Computed values

r2SCAN+rVV10 gives the reaction N-H* + Ta(NtBu)(NMe2)3 → N-Ta(NHtBu)(NMe2)3* (Ta(NtBu)(NMe2)3 = (tert-butylimido)tris(dimethylamido)tantalum) on non-crystalline Si₃N₄ with 4.3 surface NH₂ and 4.3 surface NH per square nanometer (simulation cell cross-section 1.16 nm²) (remark: not checked against measurements; its edge-sharing tetrahedra may be unusually reactive; one patch of a glass that a learned potential made; the slab has a lower form) an energy change of reaction from isolated reactants to adsorbed products of -1.40 eV.

RPBE//rev-vdW-DF2 predicts that the reaction Rh(CH3)F5* → RhF5* + CH3* on Al/Rh-terminated RhAl(110) (remark: this method puts whole depositions too far uphill) has a reaction energy with each species adsorbed separately of -0.92 eV.

optB88-vdW//r2SCAN+rVV10 predicts that the reaction CoCp2 → C10H9Co* + H* (by C-H scission; CoCp2 = bis(cyclopentadienyl)cobalt) on Cu₂O(100) with 5.6 bridging OH per 100 Å² (model for the native oxide on copper) (simulation cell cross-section 1.43 nm²) (remark: not checked against measurements) has a ΔEr for forming the adsorbed products from the non-interacting reactants, with the surface annealed of -0.76 eV.

RPBE//rev-vdW-DF2 predicts that CHCHCHC(a) → CCHCHC(a) + H(a) on NiAl(110)-Al/Ni (remark: not checked against measurements) has a reaction energy with each species adsorbed separately of 0.31 eV.

ωB97M-V//r2SCAN+rVV10 predicts that the reaction Mo(CO)6 → Mo(CO)5* + CO on dried a-SiO₂ with strained, exposed Si sites and 1.4 free OH/nm² (simulation cell cross-section 1.45 nm²) (remark: not checked against measurements; one patch of a glass that a learned potential made; the slab has a lower form) has an energy change of reaction from isolated reactants to adsorbed products of 0.11 eV, an energy of the separated products relative to the separated reactants of 0.40 eV and a desorption energy of the gaseous by-product of 0.29 eV.

optB88-vdW//r2SCAN+rVV10 gives the reaction Hf(NEtMe)4 → C12H31HfN4* + H* (by C-H scission; Hf(NEtMe)4 = tetrakis(ethylmethylamido)hafnium) at a full inhibitor layer of acetylacetone (enol) (bound by Hacac → C5H7O2* + ½ H2; 2.5 per nm²) on bare Ru(0001) slab (simulation cell cross-section 1.57 nm²) (remark: not checked against measurements; a product has no bond to the surface, and might desorb; the inhibitors move aside, over an unknown barrier) an energy change of reaction from isolated reactants to adsorbed products of -0.29 eV.

rev-vdW-DF2 gives c-[C(CH₃)(O)CHCHCHCH]* → CH₃C(O)CHCHCHCH* on Ir(111) (remark: not checked against measurements) a reaction energy with each species adsorbed separately of -0.12 eV.

RPBE//rev-vdW-DF2 predicts that the reaction SiHBr2* → SiBr2* + H* on Si-terminated C54-TiSi2(111) (remark: not checked against measurements) has a reaction energy with each species adsorbed separately of -0.06 eV.

optB88-vdW//rev-vdW-DF2 gives the reaction Si2H6* → 2 SiH3* on Si-terminated hexagonal MoSi2(10-11) (remark: not checked against measurements) a reaction energy with each species adsorbed separately of -1.08 eV.

rev-vdW-DF2 gives the reaction 2 NH* → NH2* + N* on Hf/N-terminated HfN(100) (remark: not checked against measurements; the program warned about an electronic state) a reaction energy with each species adsorbed separately of 0.31 eV.

rev-vdW-DF2 predicts that Al(CH₃)₂Cl₂(a) → Al(CH₃)₂Cl(a) + Cl(a) on Al₃Sc(111)-Al/Sc (remark: this method puts whole depositions too far uphill) has a reaction energy with each species adsorbed separately of -0.38 eV.

rev-vdW-DF2 gives the reaction TiCl4* + SiH3* → TiCl3* + SiH3Cl* on Si-terminated TiSi(210) (axes b < c < a) (remark: this method puts whole depositions too far uphill) a reaction energy with each species adsorbed separately of 0.07 eV.

optB88-vdW//rev-vdW-DF2 gives the reaction CuCl* → Cu* + Cl* on Al-terminated θ-CuAl2(001) precovered with 6.8 CH3 per nm² (1.46 nm² cell) (remark: this method puts whole depositions too far uphill; the surface itself rearranges; the layer rearranges into a higher form than its reference, and a lower one may exist; an adsorbed state may be short-lived; an adsorbed atom has sunk below the surface) a reaction energy with each species adsorbed separately of -0.47 eV.

r2SCAN+rVV10 gives the reaction Si-CH3 + HCl → Si-Cl + CH4 of one molecule with one Si-CH3 bond in organosilicate glass (SiCOH) with two methyl groups to three Si (modelled as Si27C18O45H54) (at one 1.84 Å bond picked as typical, with the attacked Si bonded to 3 O and 1 C, and the leaving C to 3 H and 1 Si at angles of 107°, 112° and 113° to the bond) (remark: this method missed its lab check on reaction energies; the glass is a bond-switching model) an energy of reaction (referenced to the free gas and pristine glass, with the byproduct desorbed to the gas phase, negative when favorable) of -1.05 eV.

rev-vdW-DF2 predicts that BHCl₂(a) → BHCl(a) + Cl(a) on the Rh(111) facet (remark: not checked against measurements) has a reaction energy with each species adsorbed separately of -0.24 eV.

r2SCAN+rVV10 gives the reaction Si-N + H2 → Si-H + H-N of one molecule with one Si-N bond in amorphous SiOCN (hydrogen content 11 at.%, cell composition Si₄₀O₄₀N₁₈C₁₀H₁₄) (for one 1.73 Å bond taken as typical, with N (3-fold coordinated by Si, at 116° and 118° to the bond) displaced from the attacked Si (coordinated to 2 O, 1 N and 1 C)) (remark: this method missed its lab check on reaction energies; the glass is a bond-switching model; the attacked bond doesn't fully break) an energy change on reaction, starting from the free gas and the gas-free glass (negative when favoured) of 1.72 eV.

optB88-vdW//r2SCAN+rVV10 gives the reaction [C5H7O2]* + Hf(NEtMe)4 → NEtMe* + [C5H7O2]Hf(NEtMe)3* (Hf(NEtMe)4 = tetrakis(ethylmethylamido)hafnium) at a full inhibitor layer of acetylacetone (enol) (bound by Hacac + OH* → C5H7O2* + H2O; 3.3 per nm²) on amorphous HfO2 with 6.7 OH per nm² (1.19 nm² cell) (remark: not checked against measurements; a product has no bond to the surface, and might desorb; one patch of a glass that a learned potential made) an energy change of reaction from isolated reactants to adsorbed products of -0.84 eV.

r2SCAN+rVV10//rev-vdW-DF2 predicts that the decomposition SiHN(CH₃)₂* → SiN(CH₃)₂* + H* over Ni-terminated δ-Ni₂Si(100), indexed with b < a < c (remark: not checked against measurements) has a reaction energy with each species adsorbed separately of 0.28 eV.

RPBE//rev-vdW-DF2 gives OSiO(a) → SiO(a) + O(a) on IrAl(110)-Al/Ir (remark: not checked against measurements; a pose that displaces a surface atom is lower) a reaction energy with each species adsorbed separately of 0.78 eV.

RPBE//rev-vdW-DF2 predicts that AlH(CH₃)F* ⟶ Al(CH₃)F* + H* at the Al-terminated (110) facet of γ-phase TiAl (remark: this method puts whole depositions too far uphill) has a reaction energy with each species adsorbed separately of -0.48 eV.

r2SCAN+rVV10//rev-vdW-DF2 predicts that the reaction W((CH3)3CN)* → W* + (CH3)3CN* on Si-terminated tetragonal WSi2(112) (remark: this method puts whole depositions too far uphill) has a reaction energy with each species adsorbed separately of 0.94 eV.

r2SCAN+rVV10//rev-vdW-DF2 predicts that the surface reaction Al(CH₃)₂F_ads → Al(CH₃)F_ads + CH₃_ads over W(110) (remark: this method puts whole depositions too far uphill; a bond is so stretched that an adsorbate may be little more than its pieces) has a reaction energy with each species adsorbed separately of -0.43 eV.

rev-vdW-DF2//r2SCAN+rVV10 gives the etch step (*Si)2SiF2 + F2(g) → (*Si)SiF3 + *SiF (F2 breaking the Si-Si back bond; once the site has reacted with 1 F2) on Si(100)-(2×1), with one F on each dimer atom (1.18 nm² cell) (remark: not checked against measurements) a reaction energy referenced to the separated reactants of -7.06 eV and a ΔE (separated reactants → product, best site) of -7.42 eV.

rev-vdW-DF2 gives RuCl₂(CO)* dissociation to RuCl₂* + CO* over the Ru/Si-terminated CsCl-type RuSi(110) slab (remark: this method puts whole depositions too far uphill) a reaction energy with each species adsorbed separately of -0.17 eV.